Computed values

At the HSE06//r²SCAN+rVV10 level, the reaction OH(surface) + 1/2 Br2(g) → Br(surface) + 1/2 O2(g) + 1/2 H2(g) on hydroxyl-terminated anatase-phase TiO₂(001) carrying 4.7 singly coordinated OH groups per nm², after 4.7 OH groups per nm² were each replaced by one Br (surface unit cell of 1.28 nm²) (remark: not checked against measurements) shows an average reaction energy from zero to this coverage of 2.10 eV.
At the rev-vdW-DF2//r²SCAN+rVV10 level, the reaction O(surface) + 2 HF(g) → 2 F(surface) + H2O(g) on rearranged form of bare β-Ga2O3(010), after replacing 7.3 O per nm² by 2 F each (1.37 nm² cell) (remark: not checked against measurements; a rebuilt layer, which a real surface needn't reach) shows an average reaction energy from zero to this coverage of -1.61 eV and a mean ΔE_rxn from 5.1 nm⁻² up to this coverage of -1.08 eV.
According to HSE06//r²SCAN+rVV10, the reaction HCl(g) → Cl(surface) + 1/2 H2(g) on Si(111)-Cl surface with 1.7 nm⁻² of additional adsorbed Cl on top of one Cl per top Si atom (surface unit cell of 1.15 nm²) (remark: r2SCAN+rVV10 missed its lab check on metals; a rebuilt layer, which a real surface needn't reach) has an average reaction energy from zero to this coverage of 0.82 eV.
According to RPBE//r²SCAN+rVV10, the reaction H2O(g) → O(surface) + H2(g) on initially bare Al(110), after adsorbing 13.3 O per nm² (0.90 nm² cell) (remark: r2SCAN+rVV10 missed its lab check; a rebuilt layer, which a real surface needn't reach) has an average reaction energy from zero to this coverage of -1.89 eV.